Compound, Symmetry, Case, Method, Remark, Result
the reaction MoH2Cp2(g) + 5 SiH2Cl2(g) → MoSi2(s) + 3 SiCl2(g) + 5 C2H2(g) + 4 H2(g) + 4 HCl(g), -, -, ωB97M(2) with measured sublimation enthalpies and rev-vdW-DF2's formation energy of the solid, the same calculation in ωB97M-V missed its lab check, reaction enthalpy at 298 K 15.55 eV
tetragonal GeSi3, P-4m2, "scandium atom occupying a germanium lattice site, an ordered alloy", DD-RSH-CAM, less sure for a partly filled d or f shell; a charge may not be stable; this method missed its lab check, (+1/0) level relative to the valence band maximum 0.19 eV; (+1/0) level's depth below the conduction band minimum 0.71 eV; (0/-1) level relative to the valence band maximum 0.27 eV; (0/-1) level's depth below the conduction band minimum 0.62 eV
hexagonal Os, P6_3/mmc, "unsupported Ø 1.24 nm nanowire with [0001] axial orientation, made, 37 atoms per repeat", DFT (r2SCAN), "not checked against measurements; magnetic here, unlike the bulk, perhaps spuriously", excess energy with respect to bulk at 0 K 1.170 eV atom⁻¹; excess energy normalized by the nominal surface area at 0 K 4.13 J/m2
"Si(100)-(2×1), with one OH and one H on each dimer, and every OH on the same side of the row", -, "(dimethylamino)trimethylsilane adsorbed, 1.18 nm² cell", r2SCAN+rVV10, -, "Δμ per cell on adsorption (positive for positive end outward) 0.33 e Å; shift in the adsorption energy due to zero-point vibrations 0.03 eV; harmonic-limit adsorption entropy at 250 °C, 1 bar -188 J/(mol K)"
ion-pair production in the gas phase (e + CHF2Br → CHFBr⁺ + F⁻ + e), -, -, PBE0-D3(BJ)//ωB97X-D3(BJ), not checked against measurements, 0 K thermochemical limit for the reaction 10.06 eV
a-InGaZnO (In:Ga:Zn = 2:1:1), -, "In atom (bonded to 5 O; 3.60 Å from the defect) at an O vacancy (charge 0; the missing O was bonded to 1 In, 1 Ga and 1 Zn; nearest metals Ga at 1.4 Å, In at 1.8 Å, Zn at 2.0 Å, In at 3.6 Å and In at 3.8 Å)", DFT (r2SCAN), not checked against measurements; a learned potential made the glass; with the core hole its sign may differ, "In 1s binding energy shift in the initial-state approximation, relative to the In mean in the pristine film -0.05 eV; initial-state contribution to the In 1s binding energy shift, referenced to the same atom with no defect present 0.09 eV"
Mg_Ga near the a-HfO2/a-InGa3Zn2O8 interface, -, 2.9 Å into the amorphous InGa3Zn2O8 from interface 1, hybrid DFT (HSE06), one site in one model; this method missed its lab check, Fermi level above the amorphous InGa3Zn2O8 VBM at which charge states +1 and 0 have equal formation energy 1.44 eV; Fermi level above the amorphous InGa3Zn2O8 VBM at which charge states 0 and -1 have equal formation energy 1.51 eV
the aqueous cleavage of the B-O bond of B(OH)2-OSi(OH)3 (a cluster model of borosilicate glass) by water (helped by NH4⁺), -, "3 further explicit waters, etchant at 1 mol/L, associative path", r2SCAN-D4/SMD//B3LYP-D4, "this method missed its lab check; in ωB97M-V/SMD it lies below a neighboring minimum, so is no barrier from that side", ΔG(separated reactants → TS2) at 25 °C (H transfer) 34.2 kJ/mol